Simulation summary

- H/Si(110) at 1 ML coverage (one H atop each surface Si), band of the antisymmetric C-H stretch of CH3 bonded to Si (6 modes per cell) at the reacting site after the step Si-H* + SiMe3(NMe2) → Si-SiMe3* + HNMe2, 1.3 nm² cell: GGA-PBEsol (remark: the product may have lower forms) harmonic wavenumber (intensity-weighted mean) 3031 cm-1
- HfO2(-111) (monoclinic, hydroxylated, terminal OH 2.3/nm², bridging OH 2.3/nm²), band of the O-H stretch of hydrogen-bonded OH bonded to two Hf (one mode per cell) at the reacting site before the step OH* + CF3COOH → O2CCF3* + H2O, 1.3 nm² cell: GGA-PBEsol (remark: such values missed their lab check in r2SCAN+rVV10) harmonic wavenumber 2687 cm-1
- (0001) surface of β-Si3N4 bearing 6.0 NH2 and 6.0 NH per square nanometer, band of the Si-N stretch of NH2 bonded to Si (mixed with the motion of the slab's own bonds; one mode per cell) at the reacting site after the step N-H* + SiMe2(NMe2)2 → N-SiMe(NMe2)2* + CH4, 1.5 nm² cell: rev-vdW-DF2 (remark: such values missed their lab check in r2SCAN+rVV10; the product may have lower forms) harmonic wavenumber 824 cm-1
- alpha-quartz SiO2 (P3221), P on Si's site next to a vacancy of Si, charge -3, C1 symmetry, local vibrational mode: the highest of 2 found about its light atoms, mainly a stretch of O-P: r²SCAN (remark: its lab check passed, but had no case like this; further local modes may be missing) harmonic wavenumber 1346 cm-1, harmonic wavenumber (¹⁸O in place of ¹⁶O at an O 1.45 Å from the defect's P) 1307 cm-1
- hydroxylated α-Al2O3(0001), with 15.3 bridging OH per nm², band of the O-H stretch of OH bonded to two Al (one mode per cell) at the reacting site after the step O-H* + Hf(MeCp)2Me(OMe) → O-Hf(MeCp)2(OMe)* + CH4, 1.4 nm² cell: r2SCAN+rVV10 (remark: such values missed their lab check in r2SCAN+rVV10; the product may have lower forms) harmonic wavenumber 3798 cm-1, anharmonic wavenumber (Morse estimate) 3610 cm-1, harmonic wavenumber with D in place of H 2762 cm-1